Q: What does rev-vdW-DF2 give for CH3OH* → CH2OH* + H* on EtCp-precovered Ru(0001) (1.9 EtCp/nm²) (1.59 nm² cell) (remark: this method missed its lab check on clean surfaces' barriers)?
A: The activation energy (Ea) relative to the adsorbed reactant state is 0.72 eV and the activation energy of the reverse reaction from the separately adsorbed products is 1.03 eV.

Task: estimate the rev-vdW-DF2 result for the H-transfer step from adsorbed BH2Br to the Mo(110) surface, BH2Br* → BHBr* + H* (remark: this method missed its lab check).
Answer: activation energy (Ea) relative to the adsorbed reactant state 0.54 eV and apparent activation barrier, referenced to the gas-phase reactant -2.40 eV

Task: estimate the optB88-vdW//rev-vdW-DF2 result for loss of a C atom from CC(O)O* to the Rh(211) surface, leaving CO2* + C* (remark: the same calculation in rev-vdW-DF2 missed its lab check).
Answer: activation energy (Ea) relative to the adsorbed reactant state 0.89 eV